DFT results

Formula  Case  Method  Remark  Calculated bandgap from the top of the filled bands to the bottom of the empty bands in the doped cell, on the sampled k-mesh [eV]
2H-MoTe2 (P63/mmc) with F on 2.08% of the Te sites (5.4×10²⁰ cm⁻³)  bulk layered crystal, periodic array of neutral dopants, at the undoped r2SCAN+rVV10 lattice, site symmetry m, no spin-orbit coupling  r2SCAN on r2SCAN+rVV10 geometries  not checked against measurements; another form is close in energy, and other methods may prefer it; other states lie between the host-like edges  0.624
heavily doped SiGe (F-43m) with 3.12% substitution of Si by Mn ([Mn] = 7.3×10²⁰ cm⁻³)  ordered-alloy model without spin-orbit coupling, periodic arrangement of neutral dopant atoms, undoped bulk r2SCAN cell dimensions  HSE06 on r2SCAN geometries  not checked against measurements; a negative gap means that bands overlap  -0.441